According to revPBE, a free-standing 2D crystal of ordered Hf0.75Zr0.25S2 in P-3m1, no. 164 (1 layer) has an ionization potential of 6.29 eV. At the PBE level, a (11-20)-oriented ordered CdSe0.5Te0.5 surface in R3m, no. 160 (4.5 Å film) (remark: doubtful: it includes the strain energy of another functional's geometry) shows a surface energy of 0.16 J/m². At the PW91 level, gallium incorporated on the silicon sublattice (GaSi) (site 1 of 2) in ordered Ta0.5Nb0.5SiC2 in P3m1, no. 156 (1 in 8) (remark: doubtful: it includes the strain energy of another functional's geometry) shows a substitution energy of 0.66 eV. According to WC, a free-standing 2D crystal of ordered GeS0.5Se0.5 in P2_1/m, no. 11 (1 layer) (remark: doubtful) has a hole mass (harmonic mean over directions) of 0.296 m_e. According to PBEsol, rhodium incorporated on the ruthenium sublattice (RhRu) (next to 3 Ge, 6 Ru and 4 Si) in ordered RuGe0.5Si0.5 in P2_1, no. 4 (1 in 16) (remark: doubtful: it includes the strain energy of another functional's geometry) has a substitution energy of -0.24 eV. At the SevenNet-l3i5 (machine-learned potential) level, ordered HfGe1.5Si0.5N4 in R-3m, no. 166 shows an energy of formation of -0.53 eV per atom. At the r²SCAN+D3(BJ) level, a neutral platinum vacancy (VPt) in half-Heusler LaPtBi (24-atom cell, from the pure elements) (remark: doubtful: it includes the strain energy of another functional's geometry) shows a defect formation energy of 1.11 eV. At the LDA level, LaYO3 in P3m1 shows a volume of 14.3 Å³ per atom. At the PBE level, RhCo4 in Immm, no. 71 shows a theoretical band gap of 0.00 eV. At the r²SCAN+rVV10 level, a (010)-oriented TiTaO4 surface in Cmmm, no. 65 (6.7 Å film) shows a net moment of 0.17 μB per atom. At the PBEsol level, rhombohedral GdOF shows a lattice constant a of 3.836 Å and a lattice constant c of 19.17 Å. In experiments on it, a = 3.869, c = 19.27 Å (rhombohedral, hexagonal axes). According to PBEsol, Si2CO6 in C2, no. 5 has a lattice constant a of 7.565 Å, a lattice constant b of 4.846 Å and a lattice constant c of 5.096 Å. According to PBE, InAlNSb in P3m1, no. 156 has a density of states within about 0.4 eV of the Fermi level of 0.224 states/eV per atom. According to PBE, Ta2VN3 in P3, no. 143 has a density of states within about 0.4 eV of the Fermi level of 0.195 states/eV per atom. According to r²SCAN+rVV10, the (10-10) surface of FePd in P63/mmc (4.6 Å film) (remark: doubtful: it includes the strain energy of another functional's geometry) has a surface energy of 1.88 J/m². At the LDA level, a neutral Cd vacancy (site 5 of 5) in Mg3Cd5Se2Te6 in R3m (48-atom cell) shows a mean outward shift of the defect site's first shell of neighbours of -0.077 Å and a largest shift of a host atom of 0.218 Å. According to r2SCAN, a neutral sodium vacancy (VNa) (12-fold site) in InNa3O2 in Pmmm, no. 47 (24-atom cell, from the pure elements) has a defect formation energy of 1.74 eV. At the r2SCAN level, a (010) film of ScInN2 (about 8 Å thick ({110} on the underlying cubic axes), with Ga for the outermost Sc) shows a density of states within about 0.2 eV of the Fermi level of 0.195 states/eV per atom. At the MACE-MPA-0 (machine-learned potential) level, neutral boron in an interstitial position (B_i) in Au (27-atom cell, from the pure elements) shows a defect formation energy of 1.65 eV. According to r²SCAN+D4, the (10-10) surface plane of lonsdaleite (C) in P6_3/mmc, no. 194 (6.5 Å film, hydrogen-capped) has an electron affinity of 0.54 eV. According to PBE, rock-salt LuS in Fm-3m, no. 225 has a density of states within about 0.4 eV of the Fermi level of 0.399 states/eV per atom and a highest zone-centre vibration of the computed cell of 287.8 cm⁻¹. At the PBE level, the (010) surface of Ba2LaNbO6 in C2/m (12.3 Å film) shows an ionization potential of 4.95 eV. At the PBE level, a neutral lead vacancy (VPb) (next to 3 C) in Pb3C2Ge in P3m1, no. 156 (24-atom cell) shows a mean outward shift of the defect site's first shell of neighbours of 0.115 Å and a largest shift of a host atom of 0.523 Å. At the PW91 level, a (010)-oriented W2Co2BP surface in Pmn2_1, no. 31 (5.8 Å film) (remark: doubtful: it includes the strain energy of another functional's geometry) shows a surface energy of 2.50 J/m².